DFT results

With r2SCAN + transition-state theory, we obtain for O-site vacancy in an amorphous InGaZnO4 model cooled at 3 K/ps (S1 (168-atom structural model)) (remark: a learned potential made the glass; not checked against measurements) a log D (base 10, D in cm²/s) for the +2 charge state at 100 °C of -21.0, a log D (base 10, D in cm²/s) for the +2 charge state at 200 °C of -16.6, a log D (base 10, D in cm²/s) for the +2 charge state at 300 °C of -13.7 and a log D (base 10, D in cm²/s) for the +2 charge state at 400 °C of -11.8.
Calculations on gaseous CClBrI⁻ (singlet, anion of: bromochloroiodomethyl radical) with ωB97X-D3(BJ) yield an internuclear separation R(C–Cl) of 1.834 Å, an internuclear separation R(C–Br) of 2.029 Å, an internuclear separation R(C–I) of 2.243 Å, a Br–C–Cl interatomic angle of 104 °, a Br–C–I interatomic angle of 103 ° and a Cl–C–I interatomic angle of 104 °.